Calculated properties

Li2HgSe2 (#139) / GW (G₀W₀@PBE) / theoretical smallest direct gap 1.691 eV
P2Se (#11), +1.5% biaxial strain in the (001) plane, other dimensions held / HSE06+D3(BJ) / theoretical smallest direct gap 0.778 eV / energy relative to the unstrained cell 4.207 meV/atom / mean in-plane stress, positive in tension 2.272 GPa
ordered In0.6Ga0.2Al0.2P (#8), at 2 GPa / DFT-r2SCAN / theoretical smallest direct gap 1.784 eV
Ba2ZnF6 (#164) / mBEEF / theoretical smallest direct gap 6.887 eV